Simulation summary

regular O atom near the interface of SiO2 on the polar faces of 4H-SiC, 0.9 Å into the amorphous SiO2 from interface 1, the Si face, (0001), of 4H-SiC against SiO2, total charge +1, reaction: H in a bond of the channel → H on the interface's O; r2SCAN meta-GGA (remark: one path at one site in one model; not checked against measurements); activation energy of the forward reaction 0.63 eV; activation energy of the reverse reaction 1.55 eV; reaction energy -0.93 eV
SiO2/Si(001) interface, Si dangling bond (backed by three Si, a centre of the Pb family) near the interface, 0.9 Å into the Si from interface 1, total charge +1, reaction: Si-H + H on an anion → bare Si + H2; r2SCAN meta-GGA (remark: one path at one site in one model; the H2 is bound to the site; may include a change elsewhere in the stack; the reactants have a lower arrangement; the same calculation in HSE06 missed its lab check); activation energy of the forward reaction 0.81 eV; reaction energy 0.41 eV